First-principles data

With r²SCAN+rVV10 on r²SCAN geometries, we obtain for cleavage through a sheet of Li on Ru sites in the (0001) plane of Ru (space group P63/mmc) (3.95 Li per nm² or 1 per 4 primitive cells of the plane, neutral cell, cut between atomic planes 2.13 Å apart) (remark: the same calculation in r2SCAN missed its lab check) a relaxed ΔW_sep per Li atom (bulk-to-surface E_seg, negative if embrittling) of -1.42 eV and a relative change in relaxed W_sep vs. the pure crystal of -13.8 %.